DFT results

4H-silicon carbide, N-N pair (N(i)–N(i)), 4H polytype, charge -1, spin 1/2, about C1 symmetry, nucleus: C with 2 N at 1.38 to 1.40 Å and 2 Si at 1.84 to 1.86 Å, 1.38 Å from the atom with the most spin by DFT-HSE06 (remark: this charge is never the stable one) -> ¹³C hyperfine A-tensor eigenvalue closest to zero 2.64 MHz, A(¹³C) principal value (second largest in magnitude) -22.5 MHz, A(¹³C) principal value (largest in magnitude) -26.0 MHz, part of the ¹³C hyperfine constant a_iso due to core-electron spin polarization -7.97 MHz